Computed values

Q: What does TASK on r2SCAN+rVV10 geometries give for As_S-doped HfS2 (P-3m1) at 2.08% site fraction, 6.2×10²⁰ As/cm³ (bulk layered host at its undoped r2SCAN+rVV10 lattice constants, regularly spaced neutral dopants, without spin-orbit effects) (remark: not checked against measurements; the valence band edge is ill-defined)?
A: The mean energy of the majority-spin As p level in the valence band (above the valence band edge) is -0.05 eV, the bottom of the majority-spin As p level in the valence band (above the valence band edge) is -0.29 eV, the top of the majority-spin As p level in the valence band (above the valence band edge) is 0.070 eV, the filling of the majority-spin As p level in the valence band is 100 % and the share on As of the majority-spin As p level in the valence band is 27 %.